PBEsol ΔSCF on r²SCAN+rVV10 geometries predicts that a C atom (in a molecule with no bond to the surface; bonded to H and 2 C; one of 5 alike) of intact adsorbed SiPh(OMe)3 on α-cristobalite SiO2 (101) with a trimethylsiloxy grafting density of 2.4 nm⁻² and a surface OH density of 2.4 nm⁻² (0.61 nm⁻² coverage) (remark: not checked against measurements; one of several forms of this termination) has a core-level C 1s binding-energy shift (relative to C bonded to H and 2 C in gaseous SiPh(OMe)3, a mean over 5 such atoms) of -0.19 eV. HSE06 ΔSCF on r²SCAN+rVV10 geometries predicts that a C atom (in C5H7O2; bonded to 3 H and C; one of 2 alike) of reacted acetylacetone (enol) (split into C5H7O2 (on Hf) and H (on O)) on clean monoclinic HfO2(001) surface (0.95 nm⁻² coverage) (remark: not checked against measurements; the surface is metastable, as it has a lower form; other products may be lower) has a core-level C 1s binding-energy shift (relative to C bonded to 3 H and C in gaseous Hacac, a mean over 2 such atoms) of -0.08 eV.